1. tetragonal TaW2Mo4(110) surface (I4mm, tetragonal), 11.1 Å thick film: DFT-PBEsol surface formation energy 3.28 J/m^2
2. orthorhombic Ca2Ni(001) surface (Cmcm, orthorhombic), 9.9 Å thick film: MACE-MPA-0 (machine-learned potential) surface formation energy 0.57 J/m^2
3. tetragonal Fe3GaAl2(110) surface (P4/mmm, tetragonal), 8.1 Å thick film: DFT-PBEsol surface formation energy 2.02 J/m^2
4. δ-Al3Ni2(11-20) surface, 4.0 Å thick film: DFT-PBEsol surface formation energy 1.89 J/m^2
5. MgScNi (Cmcm), (001) surface, 3.8 Å film: HSEsol (remark: doubtful: it includes the strain energy of another functional's geometry) surface formation energy 1.38 J/m^2
6. monoclinic Ta3Nb8(001) surface (C2/m, monoclinic), 6.2 Å thick film: r2SCAN+SOC (remark: doubtful: it includes the strain energy of another functional's geometry) surface formation energy 2.71 J/m^2
7. cubic MgRuNiAl(110) surface (F-43m, cubic), 16.8 Å thick film: DFT-r2SCAN surface formation energy 2.02 J/m^2
8. trigonal Co2NiAl3(11-20) surface (P3m1, trigonal), 6.7 Å thick film: DFT-HSE06 (remark: doubtful: it includes the strain energy of another functional's geometry) surface formation energy 1.45 J/m^2
9. trigonal RuRh2(11-20) surface (P-3m1, trigonal), 6.7 Å thick film: BLYP (remark: doubtful: it includes the strain energy of another functional's geometry) surface formation energy 1.92 J/m^2
10. rhombohedral Mo4C3(11-20) surface (R3m, rhombohedral), 6.0 Å thick film: DFT (LDA) (remark: doubtful: it includes the strain energy of another functional's geometry) surface formation energy 3.09 J/m^2
11. hexagonal KTl(11-20) surface (P6_3/mmc, hexagonal), 10.7 Å thick film: DFT-HSE06 (remark: doubtful: it includes the strain energy of another functional's geometry) surface formation energy 0.25 J/m^2
12. beta-TiCu4(001) surface, 6.4 Å thick film: PET-OMAD-S (machine-learned potential) surface formation energy 2.05 J/m^2
13. trigonal La3ZnIn2(10-10) surface (P-3m1, trigonal), 4.7 Å thick film: DFT-PBEsol surface formation energy 0.94 J/m^2
14. rhombohedral MgYPt4Al2(11-20) surface (R-3m, rhombohedral), 10.7 Å thick film: r2SCAN+D3(BJ)-ATM (remark: doubtful: it includes the strain energy of another functional's geometry) surface formation energy 1.68 J/m^2
15. CdS (R3m), (11-20) surface, 10.3 Å film: r2SCAN+D3(BJ) surface formation energy 0.57 J/m^2
16. CoPtCu2 (P4mm), (110) surface, 3.8 Å film: DFT-HSE06 (remark: doubtful: it includes the strain energy of another functional's geometry) surface formation energy 1.71 J/m^2
17. tetragonal MgTl2SiTe4(100) surface (I-42m, tetragonal), 8.3 Å thick film: DFT (LDA) (remark: doubtful: it includes the strain energy of another functional's geometry) surface formation energy 0.26 J/m^2
18. tetragonal YAg2GaAl(100) surface (P4/nmm, tetragonal), 8.3 Å thick film: PET-OMAD-S (machine-learned potential) surface formation energy 1.23 J/m^2
19. rhombohedral IrRh2NiAl4(10-10) surface (R-3m, rhombohedral), 6.0 Å thick film: HISS (remark: doubtful: it includes the strain energy of another functional's geometry) surface formation energy 2.23 J/m^2
20. tetragonal SrGaN(100) surface (P4/nmm, tetragonal), 3.8 Å thick film: DFT-PBEsol surface formation energy 0.77 J/m^2
21. orthorhombic In4GaP4As(010) surface (Imm2, orthorhombic), 4.1 Å thick film: DFT-HSE06 (remark: doubtful: it includes the strain energy of another functional's geometry) surface formation energy 0.52 J/m^2
22. cubic lithium iodide (LiI) (Fm-3m, cubic), (110) surface, 10.5 Å thick film: LDA (VWN) (remark: doubtful: it includes the strain energy of another functional's geometry) surface formation energy 0.30 J/m^2
23. tetragonal PbSnSe2(001) surface (P4/nmm, tetragonal), 12.1 Å thick film: mBEEF (remark: doubtful: it includes the strain energy of another functional's geometry) surface formation energy 0.11 J/m^2
24. Ti2Pd2AlSb (I-42d), (110) surface, 6.4 Å film: mBEEF (remark: doubtful: it includes the strain energy of another functional's geometry) surface formation energy 1.70 J/m^2
25. hexagonal V4AuAsN2(11-20) surface (P-6m2, hexagonal), 7.5 Å thick film: DFT-PBEsol surface formation energy 2.04 J/m^2
26. orthorhombic Pd8InSn2(001) surface (Immm, orthorhombic), 12.1 Å thick film: DFT-r2SCAN surface formation energy 1.40 J/m^2
27. Ir5Rh4 (Immm), (001) surface, 11.4 Å film: HISS (remark: doubtful: it includes the strain energy of another functional's geometry) surface formation energy 3.49 J/m^2
28. monoclinic gadolinium disilicate (Gd2Si2O7) (P2_1/c, monoclinic), (010) surface, 16.5 Å thick film: MACE-MPA-0+D3(BJ) (machine-learned potential) surface formation energy 1.31 J/m^2
29. monoclinic Sc2AlNbO7(010) surface (Cm, monoclinic), 4.4 Å thick film: vdW-DF3-opt1 (remark: doubtful: it includes the strain energy of another functional's geometry) surface formation energy 1.49 J/m^2
30. cubic Mn3Ge(311) surface (Pm-3m, cubic), 4.3 Å thick film: optPBE-vdW (remark: doubtful: it includes the strain energy of another functional's geometry) surface formation energy 1.84 J/m^2
31. orthorhombic La3AuAg3(100) surface (Imm2, orthorhombic), 9.3 Å thick film: HSE03 (remark: doubtful: it includes the strain energy of another functional's geometry) surface formation energy 0.82 J/m^2
32. orthorhombic CaYCu2Ga4(110) surface (Amm2, orthorhombic), 3.6 Å thick film: SevenNet-l3i5 (machine-learned potential) surface formation energy 0.89 J/m^2